Simulation summary

* In3LaZn (I4mm): r²SCAN D_calc 7.30 g/cm^3, formation energy with respect to competing phases 29 meV/atom, density of states at the Fermi energy 0.23 per eV per atom
* BF4Li (Cmcm): r²SCAN (remark: without LO-TO splitting) highest-frequency Γ mode without LO–TO splitting 1112 cm-1
* BaZn2N2 (P-3m1), temperature: 300, grain: 50: Boltzmann equation in PET-MAD (on a structure that the potential relaxed and DFT didn't) MLIP-BTE mean free path Λ50 at 50% thermal conductivity accumulation at 300 K 22.4 nm, κl,avg (grain size 50 nm, 300 K, MLIP-BTE) 2.4 W/(m K)
* BGaO5Zn2 (Pbam): r²SCAN ΔHf -2.03 eV atom⁻¹
* Ba3Hf2O7 (I4/mmm): r²SCAN, of the electrons alone, at long wavelengths optical refractive index 2.040, optical birefringence 0.012
* O4Ti3 (I4/mmm), wavelength: 633, thickness: 10: r²SCAN, from the optical spectrum free-carrier plasma frequency ωp 5.98 eV
* PbLuCuSe3 (Cmcm): HSE ΔHf -1.13 eV atom⁻¹
* GaNbZn2 (P4_2/mmc): r²SCAN calculated VBM–CBM gap 0.00 eV